Computed values

Zn4GeO6 (space group I-42d), temperature: 300, bands: hse06, carriers: electrons, doping: 19 by r2SCAN's bands fitted to HSE06's (without spin-orbit coupling) => HSE06 energy gap E_g of the underlying band structure 3.29 eV
Rb2LiSb (space group P63/mmc), temperature: 600, bands: hse06, carriers: holes, doping: 19 by r2SCAN's bands fitted to HSE06's (without spin-orbit coupling) => HSE06 energy gap E_g of the underlying band structure 1.27 eV